Compound; Symmetry; Case; Theory; Remark; Result
Zn at the coincidence interface of Cu(111) with Ti-terminated TiN(111); -; substituting on the most compressed Cu site, one solute atom per 0.66 nm², matched at 4:3 surface cells, rotated by 30°, TiN strained by -2.4% and -2.4%; r2SCAN; "not checked against measurements; an idealized interface, with no sites tried inside the TiN"; energy of the segregated solute minus that of the solute on a substitutional site in bulk Cu 0.00 eV
reaction TiCl* + H* → Ti* + HCl* on Si-terminated C54-TiSi2(111); -; -; RPBE//rev-vdW-DF2; -; energy barrier measured from the isolated adsorbed reactants 2.25 eV
single Cu atom on suspended h-BN monolayer with a tetravacancy centred on one N whose 6 edge atoms are substituted by O; -; -; rev-vdW-DF2 on r2SCAN+rVV10 geometries; the same calculation in r2SCAN+rVV10 missed its lab check; "E_b at the lowest-energy site, relative to the free atom (positive = bound) 0.25 eV; saddle-point energy for passing through, measured from the free-atom limit 0.25 eV; relative energy of the deepest site (zero: adatom on pristine sheet) 0.10 eV; energy at the through-sheet saddle point with respect to an adatom on the defect-free sheet 0.60 eV"
HfCp2Cl2 adsorbed on hydroxylated anatase TiO2(001), with 4.7 terminal OH per nm²; -; coverage 0.78 per nm², intact; ωB97M-V//r2SCAN+rVV10; "not checked against measurements; the real surface's reconstruction is left out"; binding energy to the surface (negative if bound) -1.04 eV
N at the (221)[1-10] Σ9 STGB of bcc Mo; -; interstitial solute, N/A = 1.12 nm⁻²; r2SCAN + Landauer transport; "this method missed its lab check on pure metals' clean boundaries; may not be converged"; "Δγ_GB (specific resistance change from the clean GB) 0.025 fΩ m²; resistance-area product 0.918 fΩ m²; mean electron reflectivity 52.3 %; Landauer G/A 0.5702 ×10¹⁵ S/m²"
the gas-phase reaction SnCl3(OMe) → SnCl3 + OMe; -; -; ωB97M-V//PBE0-D3(BJ); not checked against measurements; "bond dissociation enthalpy (BDE) at 298 K 293.9 kJ/mol; ΔG_r at 298 K and 1 bar 245 kJ/mol; ΔG_r at 500 K and 1 bar 210 kJ/mol; ΔG_r at 700 K and 1 bar 176 kJ/mol"
Ga2InAu2; #194; single-crystalline, (0001) top surface, in-plane current with I ⟂ [11-20], specularity parameter p = 0 at all surfaces; r2SCAN + a Boltzmann size-effect model; "not checked against measurements; its bulk resistivity comes from a calculation that missed its lab check"; "electrical resistivity at T = 295 K for a square cross-section interconnect line with 5 nm width 29.1 micro-ohm cm; electrical resistivity at T = 295 K for a square cross-section interconnect line with 10 nm width 19.2 micro-ohm cm; electrical resistivity at T = 295 K for a square cross-section interconnect line with 20 nm width 14.2 micro-ohm cm"
amorphous InGaZnO4 (cooled at 3 K/ps); -; defect-free; LAK on r2SCAN geometries; "such values missed their lab check; a learned potential made the glass"; "mean size of the quadrupole coupling C_Q of ⁶⁷Zn (highest of 7 quenched samples) 24.5 MHz; scatter (1σ) of the mean size of the quadrupole coupling C_Q of ⁶⁷Zn (over 7 quenched samples) 1.2 MHz; mean size of the quadrupole coupling C_Q of ⁷¹Ga (mean over 7 quenched samples) 15.9 MHz; mean size of the quadrupole coupling C_Q of ⁷¹Ga (lowest of 7 quenched samples) 14.6 MHz; mean size of the quadrupole coupling C_Q of ⁷¹Ga (highest of 7 quenched samples) 17.6 MHz; scatter (1σ) of the mean size of the quadrupole coupling C_Q of ⁷¹Ga (over 7 quenched samples) 1.0 MHz"
CH2CHCHC adsorbed on Pt(111); -; -; rev-vdW-DF2; this method missed its lab check; formation energy w.r.t. CH4(g) + H2(g) 3.42 eV
2H-MoSe2:As (P63/mmc, 6.25% Se-site substitution, [As] = 2.0×10²¹ cm⁻³); -; layered bulk, neutral dopants in a periodic supercell, undoped r2SCAN+rVV10 lattice parameters, without SOC; HSE06 on r2SCAN+rVV10 geometries; not checked against measurements; "energy of the conduction valley at 0.25 of the way from K to H relative to the band edge (undoped host) 0.171 eV; change on doping in the energy of the conduction valley at 0.25 of the way from K to H relative to the band edge -0.004 eV; depth of the valence valley at K below the valence band edge (undoped host) 0.274 eV; change on doping in the depth of the valence valley at K below the valence band edge 0.253 eV"
AlNi; #221; step edge parallel to [1-10] between (110) terraces, unreconstructed single-layer step, vicinal (2 2 -1) surface, terrace width 5.7 Å, second most stable edge termination in PBEsol at mid-range chemical potentials, lowest-coordinated atom Ni (CN 7), deficit of 0.5 Al atoms per period relative to bulk and terraces; RPBE on rescaled PBEsol geometries; the same calculation in r2SCAN+rVV10 missed its lab check; "formation energy per step period at the center of the chemical potential range bounded by the pure elements 736 meV; step energy per unit length at chemical potentials midway between the pure-element limits 178.5 meV/Å; step formation energy per period in the Ni-rich limit (μ_Ni of pure Ni) 414 meV; step formation energy per period in the Al-rich limit (μ_Al of pure Al) 1058 meV"
polar orthorhombic Hf0.5Zr0.5O2(001) thin film (space group Pca2_1) with iridium (001) top and bottom electrodes shorted together; -; 8-cation-layer film, cation-ordered, fcc Ir electrodes strained to the film's lattice, monodomain, sharp interfaces, polarization referenced to the cubic fluorite phase; r2SCAN+rVV10; "the same calculation in HSE06 missed its lab check; the electrode is strained by up to 7.4%; an electrode reconstructed"; "n-type Schottky barrier with polarisation pointing away from the interface 2.29 eV; Φ_n (P pointing toward the interface) 2.77 eV; hole Schottky barrier height with polarization pointing away from the interface 2.32 eV; hole barrier height for polarization directed toward the interface 1.84 eV"
dissociative electron capture by gaseous YBr2(NH2) to give YBr(NH2)⁻ and atomic bromine; -; -; r2SCAN-D4//ωB97X-D3(BJ); not checked against measurements; 0 K thermochemical threshold energy 3.90 eV
CH3CH* dissociation into CH3* and CH* on the Ni/Si-terminated NiSi(111) surface; -; -; RPBE//rev-vdW-DF2; -; activation barrier relative to the adsorbed reactant 2.05 eV
gas-phase reaction Hf(MeCp)2(CH3)2 + B(OH)(OSiH3)2 → Hf(OB(OSiH3)2)(MeCp)2(CH3) + CH4; -; "second reactant: a molecular model of boron's hydroxyl; surface modeled: silica"; ωB97X-D3(BJ); -; "entropy of reaction at 298 K and 1 bar -48.8 J/(mol K); ΔZPVE from reactants to products -0.8 kJ/mol"
RuCl2 adsorbate on Ru/Si-terminated RuSi(110) in the CsCl structure; -; -; optB88-vdW//rev-vdW-DF2; the same calculation in rev-vdW-DF2 missed its lab check; formation energy E_f with respect to solid ruthenium and gaseous HCl and H2 -1.18 eV
SiMe3Cl adsorbed on fluorinated β-Ga2O3(010), with 2.9 terminal F and 8.7 bridging F per nm²; -; coverage 0.73 per nm², reacted: split into SiC3H9 (on F) and Cl (on Ga), 1 Si-Cl bond opened; rev-vdW-DF2//r2SCAN+rVV10; "not checked against measurements; the surface is metastable, as it has a lower form; other products may be lower"; reactive adsorption energy from the gas (negative if exothermic) -1.68 eV
the gas-phase dissociation SnFCl2 → SnCl2 + F; -; -; CCSD(T)//ωB97X-D3(BJ); not checked against measurements; dissociation energy at 0 K 2.86 eV
the third transition state in the aqueous cleavage of the Si-Si bond of Si(SiH3)2(OH)-SiH3 (a cluster model of silicon) by water; -; "6 further explicit waters, in pure water, associative path; at this point: H transfer"; B3LYP-D4/C-PCM; -; "Si–Si distance to the leaving group 4.058 Å; unsigned wavenumber of the imaginary mode 958 cm^-1"
a-Si3N4 surface bearing 4.3 NH2 groups and 4.3 NH groups per nm²; -; "reaction N-H* + Ru(tmm)(CO)3 → N-Ru(CO)3(tmm·H)* (Ru(tmm)(CO)3 = tricarbonyl(trimethylenemethane)ruthenium) at a full inhibitor layer of acetic acid (bound by AcOH + NH2* → C2H3O2* + NH3; 4.3 per nm²), less one molecule per cell,, supercell area of 1.16 nm²"; HSE06-D3(BJ)//r2SCAN+rVV10; "not checked against measurements; from a constrained structure, not a true saddle; its edge-sharing tetrahedra may be unusually reactive; one patch of a glass that a learned potential made; the slab has a lower form; the true top may be higher"; "transition-state energy relative to the separated reactants 0.93 eV; activation barrier relative to the adsorbed state 1.59 eV; change in transition-state energy on inhibition, inhibited minus uninhibited, most favourable site on each surface 0.58 eV"
Si-N cleavage reaction in the SiN_x wet etch by aqueous HF (model cluster Si(NH2)2F-NHSiH3); -; microsolvated by 6 extra waters, 1 mol/L etchant, associative route; LC-ωPBE-D3(BJ)/SMD//B3LYP-D4; this method missed its lab check; free energy of the product complex with respect to the isolated reactants at 25 °C -104.2 kJ/mol
polar dissociation of an isolated FCO molecule to CO⁺ and F⁻ by electron impact; -; -; CCSD(T)//ωB97X-D3(BJ); not checked against measurements; 0 K thermochemical threshold energy 12.06 eV
dissociative electron ionisation of an isolated MoSCl4 molecule into MoSCl3⁺, atomic chlorine and 2 outgoing electrons; -; -; B2GP-PLYP-D3(BJ)//ωB97X-D3(BJ); not checked against measurements; 0 K thermochemical threshold energy 10.32 eV
H2S on free-standing monolayer MoS2 with 1/16 of the top-layer S atoms removed; -; non-dissociative adsorption, θ = 0.72 nm⁻²; ωB97M-V//r2SCAN+rVV10; not checked against measurements; binding energy to the surface (negative if bound) -0.38 eV